Calculated properties

crystal, space group, system, functional, remark, result, experiment
Be2YTaSi2, P-3m1, "(11-20) surface, 5.6 Å film", PET-OMat-S (machine-learned potential), -, surface energy 1.63 J m-2, -
zincblende gallium phosphide(110) surface, F-43m, 9.7 Å film, rSCAN, -, calculated direct band gap 1.918 eV, "bulk GaP (zincblende, F-43m): smallest direct gap 2.78 eV (300 K, at zone centre)"
TaWMoN3, R3, "neutral C interstitial, 24-atom cell", LDA, -, N(E) within ~0.4 eV of E_F 0.402 states/eV per atom, -
Hf2PtNiGe2, P-4m2, "Au-for-Ni substitution, 1 in 4", optB88-vdW, doubtful: it includes the strain energy of another functional's geometry, energy of substitution 1.29 eV, -